single Co atom adsorbed on Ir(111) at a biaxial strain of −3% | r²SCAN+rVV10 | d(ad–Ir), shortest, most stable site 2.46 angstrom | had at the global-minimum site (zero at the clean surface's outermost atom) 1.95 angstrom | Bader charge in the ground-state adsorption site 0.50 e | absolute Hirshfeld spin moment of the adatom at its most stable site 2.18 μ_B | hcp-site energy referenced to the fcc site 0.002 eV